[r2SCAN] TlNiGaF₆ (11-20) surface in P312, no. 149, thickness t = 10.4 Å: valence band maximum below the vacuum level = 6.94 eV
[LDA] Rb₂Te₅ (001) surface in C2/m, no. 12, thickness t = 5.1 Å: valence band maximum below the vacuum level = 3.56 eV
[rVV10] Sb₂SeTe₂ in P2/m, no. 10, two-dimensional (2D) nanosheet, number of layers: 2: valence band maximum below the vacuum level = 5.15 eV
[HSE06] CdSiN2 in I-42d, (110) surface, 13.5 Å film: valence band maximum below the vacuum level = 6.21 eV
[r²SCAN+D3(BJ)] In2Po5 in C2/m, sheet, 1 layer: valence band maximum below the vacuum level = 4.78 eV
[r²SCAN+D3(BJ)] ThNAt in P4/nmm, no. 129, two-dimensional (2D) nanosheet, number of layers: 3: valence band maximum below the vacuum level = 5.80 eV
[r²SCAN+D3(BJ)-ATM] Ca₃SeC₃ (11-20) surface in P-6m2, no. 187, thickness t = 10.1 Å: valence band maximum below the vacuum level = 3.30 eV
[HISS] EuCrO₄ (110) surface in I4₁/amd, no. 141, thickness t = 5.2 Å: valence band maximum below the vacuum level = 5.44 eV
[TASK] Zr3Se4Te2, S substituting for Te in a sheet, 10% S: valence band maximum below the vacuum level = 5.38 eV
[PBEsol+SOC] scheelite-type UGeO₄ (001) surface, thickness t = 8.2 Å: valence band maximum below the vacuum level = 4.23 eV
[PBEsol] YBiO4 in P2/c, (001) surface, 10.9 Å film: valence band maximum below the vacuum level = 7.30 eV
[HSE06] TlI₃ (010) surface in Pnma, no. 62, thickness t = 15.5 Å: valence band maximum below the vacuum level = 6.61 eV
[PBEsol] CaZnSbH (11-20) surface in R-3m, no. 166, thickness t = 6.5 Å: valence band maximum below the vacuum level = 4.18 eV
[vdW-DF2] KCuCl2, (11-20) film, about 10 Å thick (on the ordered crystal's own axes), with Cs for the outermost K: valence band maximum below the vacuum level = 5.31 eV
[r2SCAN] AuCoS₂ (11-20) surface in P6₃/mmc, no. 194, thickness t = 6.6 Å: valence band maximum below the vacuum level = 5.59 eV
[rev-vdW-DF2] MgSnSi₂O₆ in R3, no. 146, two-dimensional (2D) nanosheet, number of layers: 2 (remark: doubtful): valence band maximum below the vacuum level = 4.35 eV